Computed values

[hybrid DFT (HSE06)] Mg2Sn2As3P in C2: valence band complexity factor Nv*K* from HSE06 = 1.0, hole mass mh along the lowest-mass direction with the HSE06 hybrid functional = 0.28 m0, HSE06 hole effective mass along the heaviest direction = 0.97 m0, minimum vertical separation between the two highest valence bands near the VBM (HSE06) = 0.03 eV, assured hole Fermi surface complexity factor (HSE06) = 1.0, assured hole density-of-states effective mass (HSE06) = 0.49 m0
[hybrid DFT (HSE06)] Au2Al2Te3Se in C2: valence band complexity factor Nv*K* from HSE06 = 1.0, hole mass mh along the lowest-mass direction with the HSE06 hybrid functional = 0.19 m0, HSE06 hole effective mass along the heaviest direction = 0.77 m0, minimum vertical separation between the two highest valence bands near the VBM (HSE06) = 0.13 eV, assured hole Fermi surface complexity factor (HSE06) = 1.0, assured hole density-of-states effective mass (HSE06) = 0.36 m0
[hybrid DFT (HSE06)] CdBeS2 in I-42d: valence band complexity factor Nv*K* from HSE06 = 1.1, hole mass mh along the lowest-mass direction with the HSE06 hybrid functional = 0.77 m0, HSE06 hole effective mass along the heaviest direction = 0.90 m0, minimum vertical separation between the two highest valence bands near the VBM (HSE06) = 0.06 eV, assured hole Fermi surface complexity factor (HSE06) = 1.1, assured hole density-of-states effective mass (HSE06) = 0.91 m0
[hybrid DFT (HSE06)] spinel CdAl2Se4: valence band complexity factor Nv*K* from HSE06 = 4.5, hole mass mh along the lowest-mass direction with the HSE06 hybrid functional = 0.95 m0, HSE06 hole effective mass along the heaviest direction = 0.95 m0, minimum vertical separation between the two highest valence bands near the VBM (HSE06) = 0.00 eV, assured hole Fermi surface complexity factor (HSE06) = 3.9, assured hole density-of-states effective mass (HSE06) = 2.32 m0
[hybrid DFT (HSE06)] rock-salt CaTe: valence band complexity factor Nv*K* from HSE06 = 1.7, hole mass mh along the lowest-mass direction with the HSE06 hybrid functional = 0.47 m0, HSE06 hole effective mass along the heaviest direction = 0.47 m0, minimum vertical separation between the two highest valence bands near the VBM (HSE06) = 0.00 eV, assured hole Fermi surface complexity factor (HSE06) = 1.7, assured hole density-of-states effective mass (HSE06) = 0.67 m0
[hybrid DFT (HSE06)] HgZn2Se2S in Cmc21: valence band complexity factor Nv*K* from HSE06 = 0.9, hole mass mh along the lowest-mass direction with the HSE06 hybrid functional = 0.48 m0, HSE06 hole effective mass along the heaviest direction = 1.06 m0, minimum vertical separation between the two highest valence bands near the VBM (HSE06) = 0.02 eV, assured hole Fermi surface complexity factor (HSE06) = 0.9, assured hole density-of-states effective mass (HSE06) = 0.70 m0
[hybrid DFT (HSE06)] Cu2Ga2Te3S in C2: valence band complexity factor Nv*K* from HSE06 = 1.1, hole mass mh along the lowest-mass direction with the HSE06 hybrid functional = 0.43 m0, HSE06 hole effective mass along the heaviest direction = 0.67 m0, minimum vertical separation between the two highest valence bands near the VBM (HSE06) = 0.02 eV, assured hole Fermi surface complexity factor (HSE06) = 1.1, assured hole density-of-states effective mass (HSE06) = 0.55 m0
[hybrid DFT (HSE06)] CdGeP2 chalcopyrite: valence band complexity factor Nv*K* from HSE06 = 1.0, hole mass mh along the lowest-mass direction with the HSE06 hybrid functional = 0.22 m0, HSE06 hole effective mass along the heaviest direction = 0.45 m0, minimum vertical separation between the two highest valence bands near the VBM (HSE06) = 0.14 eV, assured hole Fermi surface complexity factor (HSE06) = 1.0, assured hole density-of-states effective mass (HSE06) = 0.34 m0